{"formula": "SiHOCH(CH2N(CH3)2)(CH3) on Ni(111)", "xc": "rev-vdW-DF2", "shortest bond from adsorbate N to surface Ni [Å]": 2.23, "shortest bond from adsorbate Si to surface Ni [Å]": 2.16, "shortest bond from adsorbate H to surface Ni [Å]": 1.60, "longest C-C bond length within the adsorbate [Å]": 1.54, "longest C-N bond length within the adsorbate [Å]": 1.49, "C-O bond length within the adsorbate [Å]": 1.46}